formula; space group; functional; result; experiment
CuZn; Cmmm, No. 65; DFT-r2SCAN; "rigidity modulus 41 GPa; E-modulus 113 GPa"; "CuZn (Pm-3m): shear modulus 36.9 GPa (298 K, Hill average of single-crystal elastic constants, ultrasonic); CuZn (bcc): Young's modulus 98.067 GPa (polycrystal)"
Cs2NbSF5; I4mm, No. 107; r²SCANh; calculated band gap 4.13 eV; -
Cu2CdHfTe4; P-42m, No. 111; DFT-HSE06; calculated band gap 2.27 eV; -
NbS4; Ibam, No. 72; HSEsol; "calculated minimum direct band gap 1.72 eV; ρ 3.01 g cm⁻³; ΔE vs. competing phases -15 meV atom⁻¹"; NbS4 (amorphous): density 3.38 g/cm³ (mechanochemically prepared powder, gas pycnometry)
Tl2MgF4; I4/mmm; DFT-r2SCAN; "ρ 7.40 g cm⁻³; ΔE vs. competing phases -6 meV atom⁻¹; cohesion energy 4.08 eV per atom"; -
CrB3S6; R-3, No. 148; DFT-r2SCAN; "ρ 2.27 g cm⁻³; ΔE vs. competing phases 103 meV atom⁻¹; cohesion energy 4.51 eV per atom"; -
sodium thioantimonite; R3c, No. 161; DFT-PBE; magnetic moment 0.00 μB/atom; -
CsYS2; R-3m, No. 166; DD-r²SCANH with spin-orbit coupling; calculated band gap 3.75 eV; -
KOH·2H2O; Pmm2, No. 25; r²SCAN+rVV10; "ρ 2.01 g cm⁻³; ΔE vs. competing phases 38 meV atom⁻¹; cohesion energy 3.57 eV per atom"; -
Ti4Rh5Sn6; R-3m; DFT-r2SCAN; magnetic moment 0.00 μB/atom; -
Li2MgAl; Fm-3m; DFT-PBE; magnetic moment 0.00 μB/atom; -
HfGeO4; I41/a; DFT-r2SCAN; enthalpy of formation -2.83 eV per atom; -